First-principles data

* HgBa (Pm-3m), (221) face: DFT-r2SCAN work function 2.42 eV
* ScHf4N4 (I4/m), (110) surface: DFT-r2SCAN work function 2.81 eV
* NaIn2Ga (P4/mmm), (211) surface: r2SCAN+rVV10 work function 3.25 eV
* GaHf2Sb3 (P-4m2), (112) face: DFT-r2SCAN work function 4.48 eV
* In5Li2 (C2/m), (31-1) face: DFT-r2SCAN work function 3.90 eV
* Ge5Te6 (C2/m), (110) face: r2SCAN+D4 work function 4.83 eV
* A15 IrMo3, (321) face: DFT-PBEsol work function 4.39 eV
* ordered Ta0.3Nb0.7 (C2/m), (110) face: DFT-r2SCAN work function 4.03 eV
* CrV12Si3 (Pmmm), (212) face: DFT-r2SCAN work function 4.02 eV
* Pd2SmGe (Pnma), (211) face: DFT-r2SCAN work function 3.90 eV
* Sn2AgSe3 (Immm), (110) face: r2SCAN+rVV10 work function 4.55 eV
* TlEr3S (Pnma), (111) face: DFT-r2SCAN work function 2.99 eV